DFT results

crystal & space group & method & Y 4d PDOS per atom integrated over occupied states & yttrium 4d band centre (filled states only, Fermi level at zero) [eV] & Cu 3d PDOS per atom integrated over occupied states & copper 3d band centre (filled states only, Fermi level at zero) [eV] & Au 5d PDOS per atom integrated over occupied states & gold 5d band centre (filled states only, Fermi level at zero) [eV] \\
\hline
YCu$_{4}$Au$_{8}$ & I4/mmm, no. 139 & r2SCAN & 2.0 & -3.48 & 9.8 & -2.67 & 9.7 & -4.70 \\